Calculated properties

DFT-LDA predicts that FeNiB [#46] has a net magnetic moment of 0.6 μB per atom.

optB86b-vdW gives a neutral Si vacancy (site 1 of 3) in Ge4Si3C [#156] (32 atoms per supercell, pure elements as reference) (remark: doubtful: it includes the strain energy of another functional's geometry) a formation energy of 1.7 eV.

r2SCAN meta-GGA predicts that a neutral Ge antisite on the Si site (site 1 of 2) in SnGeSiN4 [#6] (calculated in a cell of 28 atoms) has a mean outward shift of the defect site's first shell of neighbours of 0.081 Å and a largest shift of a host atom of 0.094 Å.

DFT (PBE) gives Sb substituting for Ge in Si2CGe [R3m] (1 in 7) a lattice constant a of 3.408 Å, a lattice constant c of 18.37 Å, a mean distance from the doped site to its 4 nearest neighbours of 2.572 Å and a change in volume per atom of 0.844 %.

r²SCAN+rVV10 gives Si on the Pb site in La5Pb3Cl [#193] (substituted fraction x = 1/12) a substitution energy of 0.4 eV.

DFT (PBEsol) gives the (100) surface of Ti3MoN2 [#44] (8.3 Å thick layer) a calculated band gap of 0.0 eV.

MACE-MPA-0 (machine-learned potential) gives the (010) surface of LiTi2O4 [#44] (8.0 Å thick layer) a surface energy of 0.5 J/m².

DFT (PBE) gives In3GaTe4 [I422] a volume of 32 Å³ per atom.

PBE+D3(BJ) predicts that Sb2SSeTe [#6] has a formation energy of -0.2 eV per atom.

DFT-LDA predicts that a sheet of Bi2Sb4Se3Te6 [C2/m] (2 layers) has an electron affinity of 4.5 eV.

DFT-LDA predicts that the (001) surface of ordered Ge0.5Si0.5O2 [#4] (21.1 Å thick layer) has an ionization potential of 8.1 eV.

rev-vdW-DF2 predicts that vanadium on the Mo site in TiMoTe4 [#187] (substituted fraction x = 1/4) has a lattice constant a of 3.639 Å, a lattice constant c of 13.64 Å, a mean distance from the doped site to its 6 nearest neighbours of 2.709 Å and a change in volume per atom of -0.121 %.

HSEsol gives the (11-20) surface of In5P2AsSb2 [#160] (6.5 Å thick layer) a calculated band gap of 0.9 eV.

DFT (PBEsol) predicts that the (0001) surface of MnFe2 [P-3m1] (9.7 Å film) (remark: doubtful) has a work function of 4.1 eV.

DFT (PBE) gives the (110) surface of rock salt lead(II) telluride (13.7 Å thick layer) (remark: doubtful: it includes the strain energy of another functional's geometry) a surface energy of 0.3 J/m².

DFT (PBEsol) predicts that a two-dimensional (2D) nanosheet of Pb2SeSO6 (remark: doubtful) has a mean electron effective mass of 0.85 electron masses.